Simulation summary

We ran DFT-PBE on MgAgGe (space group F-43m) (no spin) and found that its volume is 20.7 Å3/atom.
When UNiGa2 (space group Cmcm) is calculated with DFT (r2SCAN), the maximum magnetic moment on an individual atom is 2.24 μB, the magnetic polarization J is 0.00 T, the absolute value of the spin polarization at E_F is 0.0 % and the magnetic energy difference ΔE = E_other − E_FM (lowest-energy other order) is -19.3 meV per magnetic atom.
When GdCuAl3 (space group I4mm) is calculated with DFT (r2SCAN), the formation energy per atom is -0.48 eV/atom.
When BaS·8H2O (space group Amm2, orthorhombic) is calculated with r2SCAN+rVV10, the theoretical bandgap energy is 4.12 eV.
When manganese dioxide (MnO2) (space group P63/m, hexagonal) is calculated with r2SCAN+U, the B_0 is 156 GPa. Experimentally, MnO2 (pyrolusite, P42/mnm) has a bulk modulus of 260 GPa (isothermal).
We ran r2SCAN+rVV10 on NaBaAu3Sb2 (space group R-3m) and found that its net spin moment is 0.00 μB/atom.
We ran DFT (r2SCAN) on potassium silver fluoride (KAg2F6) (space group Aea2, orthorhombic) and found that its mass density is 4.45 g/cm3, its formation energy with respect to competing phases is 61 meV atom⁻¹ and its E_coh per atom is 2.98 eV/atom.
We ran r2SCAN+U+rVV10 on Mn2FeCl6 (space group P42/mnm) and found that its formation energy per atom is -1.48 eV/atom.